formula & symmetry & case & functional & average volume per atom [Å^3/atom] \\
\hline
tetragonal LaNaO$_4$V & P4/nmm & - & PBE+U & 13.3 \\
monoclinic Ge$_4$SSe$_3$ & Pm & - & LDA & 21.0 \\
GeSb2Se4 & I-4m2 & at 1.5 GPa & PBEsol & 24.8 \\
trigonal Mg$_6$SSe$_4$Te & P3m1 & - & PBEsol & 26.6 \\
Bi2TeSe & P3m1 & +2% biaxial strain in the (0001) plane & GFN1-xTB (tight binding) & 29.0 \\
monoclinic CGeSi$_8$Sn$_6$ & Cm & +2.4% uniaxial strain along [001] & PBE & 24.6 \\
rhombohedral Al$_2$O$_3$STl$_2$ & R-3m & - & PBE & 20.3 \\
RuCuAl2 & P4/mmm & - & LDA & 12.8 \\